DFT results

According to HSE06, a normal As–As bond in the vicinity of the GaAs(001)/Al2O3 interface (GaAs with As termination) (1.5 Å into the GaAs from interface 2, the lower As-terminated (001) face of GaAs against Al2O3, total charge 0, reaction: As-As + H2O → As-OH + H-As) (remark: one path at one site in one model; may include a change elsewhere in the stack; not checked against measurements) has an energy of the transition state relative to the neutral site alone and H2O in the gas of 1.69 eV and an energy of the final state relative to the neutral site alone and H2O in the gas of 0.15 eV.

At the HISS level, a regular Hf-O bond near the interface of orthorhombic Hf0.5Zr0.5O2(100) on amorphous Al2O3 (0.0 Å into the amorphous Al2O3 from interface 1, total charge 0, reaction: among the atoms of Hf-O + H2O, a step that breaks Al-O, Al-O, Al-O and O-H and forms Zr-O, Hf-O, Al-O, Al-O, Al-O and O-H) (remark: one path at one site in one model; a more direct path may be much lower; more than one step, with one saddle converged; not checked against measurements) shows an energy of the transition state relative to the neutral site alone and H2O in the gas of 1.08 eV.

At the r²SCAN level, a vacant O site near the interface of SiO2 on 4H-SiC (0001) and (000-1) (2.6 Å into the amorphous SiO2 from interface 2, the C face, (000-1), of 4H-SiC against SiO2, total charge 0, reaction: Si-Si + H2O → Si-OH + H-Si) (remark: one path at one site in one model; the top is that of the reactants' approach, before the bond breaks; the bond breaks after this top; not checked against measurements) shows an energy of the transition state relative to the neutral site alone and H2O in the gas of 0.77 eV.

According to HSE06, V_O near the interface of SiO2 on Si0.75Ge0.25(001), Si0.75Ge0.25 lattice-matched in plane to Si (0.9 Å into the Si0.75Ge0.25 from interface 1, total charge 0, reaction: Si-Si + H2O → Si-OH + H-Si) (remark: one path at one site in one model; the bonds that change differ from those named; not checked against measurements) has an energy of the transition state relative to the neutral site alone and H2O in the gas of 0.44 eV and an energy of the final state relative to the neutral site alone and H2O in the gas of -0.98 eV.